First-principles data

When the dication [RuO(NH3)(H2O)4]²⁺ in water (six-coordinate octahedral, total spin 1) is calculated with B3LYP-D4/C-PCM with no outer waters, the Ru–N distance to coordinated ammonia is 2.075 Å, the Ru–O(oxido) bond length is 1.742 Å, the minimum Ru–O(H2O) bond distance is 2.086 Å and the longest Ru–OH2 bond length is 2.202 Å.